We ran DFT-PBEsol on the scandium titanium indium oxide Sc2TiInO6 in R3 and found that its calculated Eg is 0.0 eV.

We ran DFT-HSE06 on the calcium nickel nitride Ca2NiN2 in C2/m (remark: doubtful) and found that its calculated Eg is 0.7 eV.

When Cs2SnPbSe6 in P1 (+2% biaxial strain in the (001) plane) is calculated with MN15, the calculated Eg is 2.6 eV.

We ran DFT-HSE06 on Mg2Sn3Se2Te3 in Immm and found that its calculated Eg is 0.6 eV.